formula, space group, functional, formation energy per atom [eV per atom]
LiCuSi2B12, #2, r2SCAN, -0.10